First-principles data

r2SCAN run on NdAg6Zn6 (Immm), (013) surface finished: surface energy = 1.11 J/m2
r2SCAN run on Y₂Rh₂Zn (0 1 1) surface (Immm, No. 71) finished: surface energy = 1.44 J/m2
r2SCAN run on monoclinic strontium zinc tungstate (1 1 3̄) surface finished: surface energy = 1.09 J/m2
r2SCAN run on Zr4AgN2 (Cmcm), (011) surface finished: surface energy = 1.88 J/m2
r2SCAN run on barium metatantalate (BaTa₂O₆) (Pmc2₁, No. 26), (0 0 1) slab finished: surface energy = 1.03 J/m2
r2SCAN run on Sc₃Ni₂In₃ (112̄1) surface (P6̄2m, No. 189), ISPIN = 1 finished: surface energy = 1.24 J/m2
r2SCAN run on K₄Au₈Ga (1 1 1) surface (C2/m, No. 12) finished: surface energy = 0.48 J/m2
r²SCAN+rVV10 run on YSb3Se6 (P21/m), (10-2) surface finished: surface energy = 0.28 J/m2
r2SCAN run on L21 Co₂FeSi (3 3 1) surface finished: surface energy = 2.60 J/m2
r²SCAN+rVV10 run on Cu₂MgSiSe₄ (1 1 0) surface (I4̄, No. 82) finished: surface energy = 0.74 J/m2
r2SCAN run on Lu₂MnS₄ (3 1 0) surface (Fd3̄m, No. 227) finished: surface energy = 0.80 J/m2
r2SCAN run on TiCu₃ (1 0 4) surface (P4/nmm, No. 129) finished: surface energy = 1.82 J/m2
r2SCAN run on Zn7AlSn8As16 (I-4), (114) surface finished: surface energy = 0.61 J/m2
r2SCAN run on Be₁₅CoO₁₆ (0 4 1) surface (Cm, No. 8) (remark: may be polar) finished: surface energy = 1.43 J/m2
r2SCAN run on Na₇Sr₈Mn₈CuH₄₈ (1 0 1̄) surface (Imm2, No. 44) finished: surface energy = 0.47 J/m2
r²SCAN+rVV10 run on barium metavanadate (BaV₂O₆) (C222, No. 21), (0 1 1) slab (remark: may be polar) finished: surface energy = 0.71 J/m2
r²SCAN+rVV10 run on dibromodichlorosilane (SiBr₂Cl₂) (P2₁/c, No. 14), (2 3 2̄) slab finished: surface energy = 0.09 J/m2
r²SCAN+rVV10 run on Y₃Pt₄Ga₇ (1 0 0) surface (C2/m, No. 12) finished: surface energy = 1.52 J/m2
PBEsol run on Sc5Si4 (Pnma), (010) surface finished: surface energy = 1.47 J/m2
r2SCAN run on Sc4V23HgGe24 (C2), (110) surface finished: surface energy = 1.73 J/m2
r2SCAN run on Cs₂(NO₂)(NO₃) (Ima2, No. 46), (4 1 1) slab finished: surface energy = 0.15 J/m2
r²SCAN+rVV10 run on δ-NbNi₃ (0 2 1) surface, ISPIN = 1 finished: surface energy = 2.89 J/m2
r2SCAN run on CsTl₃Se₂ (2 0 1) surface (C2/m, No. 12) finished: surface energy = 0.11 J/m2
r2SCAN run on Ba₆Y₂Al₄O₁₅ (0 0 1) surface (P2/c, No. 13) finished: surface energy = 1.09 J/m2
r2SCAN run on Fe4Ni5 (I4/mmm), (301) surface finished: surface energy = 2.18 J/m2
r2SCAN run on Cu₂HgSnTe₂Se₂ (0 0 1) surface (C2, No. 5) finished: surface energy = 0.34 J/m2
r2SCAN run on Hg₂CdTe₂S (1 1 0) surface (Cmc2₁, No. 36) finished: surface energy = 0.16 J/m2
PBEsol run on ordered Hf₀.₇₅Zr₀.₂₅N (101̄3) surface (P6₃/mmc, No. 194) finished: surface energy = 2.27 J/m2
r²SCAN+rVV10 run on Y5Te4Se (I4/m), (110) surface finished: surface energy = 0.74 J/m2
r2SCAN run on BaSe₂S (1 1 1) surface (P2₁, No. 4) finished: surface energy = 0.37 J/m2
r2SCAN run on B2 YZn (Pm-3m), (211) surface finished: surface energy = 1.27 J/m2
r2SCAN run on LaMoO5 (P21/c), (010) surface finished: surface energy = 0.37 J/m2